monoclinic Ca2CoTeO6 (P21/c, #14) was studied in WC, where its net spin moment equals 0.30 μB/atom. a (110)-oriented tetragonal PdNi4 surface (I4/m, #87) (t_film = 12.0 Å) was studied in r²SCAN, where its net spin moment equals 0.72 μB/atom. Within HSE, the (10-10) surface of Fe2Co3Ga (P-3m1) (10.3 Å film) is found to have a net spin moment of 1.86 μB/atom. Within HSE, monoclinic Mg2Co3CuO6 (Pm, #6) (remark: not the ground state; doubtful) is found to have a net spin moment of 0.67 μB/atom. Within GGA-PBEsol, the (010) surface of PtNi2 (C2/m) (5.5 Å film) is found to have a net spin moment of 0.64 μB/atom. Within r²SCAN, a (001)-oriented orthorhombic CeAgSi2 surface (Cmcm, #63) (t_film = 8.3 Å) is found to have a net spin moment of 0.21 μB/atom. Within GGA-PBEsol, the (101) surface of Pt4PdNi5 (P4/mmm) (10.6 Å film) is found to have a net spin moment of 0.52 μB/atom. Within BEEF-vdW, a (110)-oriented cubic Ti3Ru surface (Fm-3m, #225) (t_film = 8.8 Å) is found to have a net spin moment of 0.52 μB/atom. a (110)-oriented orthorhombic RbUAuTe3 surface (Cmcm, #63) (t_film = 8.3 Å) was studied in r²SCAN, where its net spin moment equals 0.33 μB/atom. Within LDA (VWN), Ca6AlFeO2 (Fm-3m) (remark: doubtful) is found to have a net spin moment of 0.22 μB/atom. Within r²SCAN, a (100)-oriented tetragonal Pu2Rh2In surface (P4/mbm, #127) (t_film = 11.1 Å) is found to have a net spin moment of 2.05 μB/atom. Within r²SCAN+D3(BJ), monoclinic WV3Se8 (Cm, #8) is found to have a net spin moment of 0.22 μB/atom. The (110) surface of MnRh2Al (Fm-3m) (4.2 Å film) was studied in DFT-LDA, where its net spin moment equals 1.09 μB/atom. a (101)-oriented tetragonal Sc2ZrCo3 surface (P4/mmm, #123) (t_film = 11.8 Å) was studied in r²SCAN, where its net spin moment equals 0.24 μB/atom. La3IrO7 (Cmcm) was studied in GGA-PBEsol, where its net spin moment equals 0.17 μB/atom. Within DFT-LDA, a (110)-oriented tetragonal MnAl4 surface (I4/m, #87) (t_film = 4.4 Å) is found to have a net spin moment of 0.45 μB/atom. a (11-20)-oriented trigonal Rh2CoAl surface (P3m1, #156) (t_film = 5.4 Å) was studied in HSE, where its net spin moment equals 0.88 μB/atom. Within r²SCAN+D3(BJ)-ATM, a (11-20)-oriented trigonal BaVRuO6 surface (P312, #149) (t_film = 5.1 Å) (remark: not the ground state) is found to have a net spin moment of 0.11 μB/atom. hexagonal HoFe3C2 (P6/mmm, #191) was studied in GGA-PBEsol, where its net spin moment equals 0.89 μB/atom. Within GGA-PBEsol, a (001) thin film of HfCrP (around 8 angstroms thick, outermost hafnium swapped out for niobium) (remark: doubtful) is found to have a net spin moment of 0.07 μB/atom. double perovskite La2CoPtO6 was studied in N12, where its net spin moment equals 0.30 μB/atom. Within GGA-PBEsol, the (0001) surface of Co4Ni3 (P63/m) (9.9 Å film) is found to have a net spin moment of 1.24 μB/atom. A sheet of MnPt2Se6 (C2/m) (1 layer) was studied in DFT-LDA, where its net spin moment equals 0.33 μB/atom. Within DFT-LDA, a (110)-oriented monoclinic MnNi3Ga surface (C2/c, #15) (t_film = 7.8 Å) is found to have a net spin moment of 0.82 μB/atom.